DFT results

We ran optB88-vdW//PBE0-D3(BJ) on the gas-phase reaction iPr-dad → CH3CH(CH3)NCHCHNCHCH3 + CH3 (iPr-dad: 1,4-diisopropyl-1,4-diazabutadiene) and found that its ΔH_298K of reaction is 267.7 kJ mol⁻¹.
When the gas-phase reaction Sc(NEtMe)3 + NH3 → Sc(NH2)(NEtMe)2 + HNEtMe is calculated with CCSD(T)//PBE0-D3(BJ) (remark: not checked against measurements), the ΔH_298K for the reaction is 7.8 kJ mol⁻¹.
When the gas-phase reaction Mo(iPrCp)2H2 → Mo(iPrCp)2 + H2 is calculated with r2SCAN-D4//PBE0-D3(BJ) (remark: not checked against measurements), the ΔH_298K for the reaction is 111.9 kJ mol⁻¹.
When the gas-phase reaction SbH2(vinyl) → SbH + C2H4 is calculated with r2SCAN-D4//PBE0-D3(BJ) (remark: not checked against measurements), the ΔH_298K for the reaction is 65.2 kJ mol⁻¹.
We ran ωB97M-V//ωB97X-D3(BJ) on the gas-phase oxidative addition of SiH2Cl2 to IrH(CO)3 to form IrH2(SiHCl2)(CO)3 (remark: this method missed its lab check on transition metals' reaction enthalpies) and found that its 298 K reaction enthalpy is -141.5 kJ mol⁻¹, its Gibbs free energy of reaction at 100 °C and 1 bar is -74.0 kJ mol⁻¹, its Gibbs free energy of reaction at 200 °C and 1 bar is -55.3 kJ mol⁻¹, its Gibbs free energy of reaction at 300 °C and 1 bar is -36.6 kJ mol⁻¹ and its Gibbs free energy of reaction at 400 °C and 1 bar is -18.0 kJ mol⁻¹.
We ran CCSD(T)//ωB97X-D3(BJ) on the gas-phase abstraction TiCl4 + SiCl3 → TiCl3 + SiCl4 (remark: the same calculation in ωB97M-V missed its lab check on transition metals' reaction enthalpies) and found that its 298 K reaction enthalpy is -85.9 kJ mol⁻¹.
We ran PBE0-D3(BJ) on the gas-phase reaction SiCl2(CH3)2 → SiCl(CH2)(CH3) + HCl (remark: not checked against measurements) and found that its ΔH_298K of reaction is 335.3 kJ mol⁻¹ and its ΔS_rxn (298 K, 1 bar) is 153 J/(mol K).
We ran r2SCAN-D4//ωB97X-D3(BJ) on the gas-phase ligand exchange Pt(MeCp)(CH3)3 + AlH3 → PtH(MeCp)(CH3)2 + AlH2(CH3) (remark: not checked against measurements) and found that its 298 K reaction enthalpy is -59.6 kJ mol⁻¹.
When the gas-phase oxidative addition Rh(C2H4)(acac) + SiH2Cl2 → RhH(SiHCl2)(C2H4)(acac) (acac: acetylacetonate) is calculated with r2SCAN-D4//ωB97X-D3(BJ) (remark: the same calculation in ωB97M-V missed its lab check on transition metals' reaction enthalpies; the bond is only partly broken in the product), the 298 K reaction enthalpy is -200.1 kJ mol⁻¹.
We ran ωB97M-V//ωB97X-D3(BJ) on the gas-phase oxidative addition of H2 to RhCl3 to form RhH2Cl3 (remark: this method missed its lab check on transition metals' reaction enthalpies; a ground state's spin is unsure; a species has a lower, rearranged form; the bond is only partly broken in the product) and found that its 298 K reaction enthalpy is -4.8 kJ mol⁻¹, its Gibbs free energy of reaction at 100 °C and 1 bar is 35.1 kJ mol⁻¹, its Gibbs free energy of reaction at 200 °C and 1 bar is 45.8 kJ mol⁻¹, its Gibbs free energy of reaction at 300 °C and 1 bar is 56.5 kJ mol⁻¹ and its Gibbs free energy of reaction at 400 °C and 1 bar is 67.2 kJ mol⁻¹.
We ran r2SCAN-D4//ωB97X-D3(BJ) on the gas-phase ligand exchange In(CH3)3 + AlH(CH3)2 → InH(CH3)2 + Al(CH3)3 (remark: not checked against measurements) and found that its 298 K reaction enthalpy is -27.1 kJ mol⁻¹.
When the reaction of SiH2I2 with HCl to form SiHClI2 and H2 in the gas phase is calculated with CCSD(T)//ωB97X-D3(BJ), the 298 K reaction enthalpy is -74.2 kJ mol⁻¹.
When the gas-phase reaction TiCp(OMe)3 + HF → TiCpF(OMe)2 + MeOH is calculated with CCSD(T)//PBE0-D3(BJ) (remark: not checked against measurements), the ΔH_298K for the reaction is -38.9 kJ mol⁻¹.
When the homogeneous gas-phase CuI + CH3 reaction producing a free copper atom plus CH3I is calculated with CCSD(T)//ωB97X-D3(BJ) (remark: the same calculation in ωB97M-V missed its lab check on transition metals' reaction enthalpies), the 298 K reaction enthalpy is 41.4 kJ mol⁻¹.
We ran ωB97M(2)//PBE0-D3(BJ) on the gas-phase reaction SiCl3OC(CH3)(CHC(CH3)(O)) → CH3CCC(CH3)O + SiCl3OH (remark: not checked against measurements) and found that its ΔH_298K of reaction is 134.7 kJ mol⁻¹.
When the gas-phase reaction Al(N(CH3)2)2(CH3O) → Al(N(CH3)2)(CH3N)(CH3O) + CH3 is calculated with r2SCAN-D4//PBE0-D3(BJ) (remark: not checked against measurements), the ΔH_298K of reaction is 326.3 kJ mol⁻¹.